Computed values

At the r2SCAN molecular dynamics level, one impact of a neutral 35 eV Ar atom on unpassivated a-Al₂O₃ (incident along the normal, aimed at a point 0.1 Å from the highest Al atom, on a line that passes 0.10 Å from Al 0.5 Å below the top and 1.69 Å from O at the top, slab at 0 K) (remark: not checked against measurements; one trajectory, not a mean; a learned potential made the glass) shows a kinetic energy of the reflected argon atom of 1.37 eV, a ratio of outgoing to incoming kinetic energy for scattered argon of 3.9 %, an exit angle of the scattered Ar from the surface normal of 55 ° and a total scattering angle of reflected Ar with respect to the incident beam direction of 125 °.